DFT results

Formula; Space group; Method; Remark; Magnetic moment [Bohr magnetons per atom]
CsLu3O5; Cmcm; r2SCANh; -; 0.0
Sc6BeP2; P-62m; r2SCAN; -; 0.7
Cs2NaAcI6; P21/c; r2SCAN+rVV10; -; 0.0
Se; Pm-3m; PBE; -; 0.0
KPbBr3; Cmcm; r2SCAN+rVV10; -; 0.0
Rb2Na2HgBi2; R-3m; PBE; -; 0.0
AgGaSnSe4; I-4; HSEsol; -; 0.0
Gd2LuFeO6; Cmc2_1; r2SCAN; -; 0.9
SrHg; Pm-3m; PBE; -; 0.0
HfNiB2; Pnma; r2SCAN; the magnetic order is undecided; 0.1
LiTbAs; P4/nmm; PBE; 4f moments left out; 0.0
Tl3CrBr3Cl2; C2/c; r2SCAN+U+rVV10; -; 0.0
SrTc2P2; I4/mmm; PBE; -; 0.0
RaNbO3; P63/mmc; r2SCAN; -; 0.0
CaBeB2C; Pnma; r2SCAN; -; 0.0
NaAgAs2S4; P1; r2SCAN; -; 0.0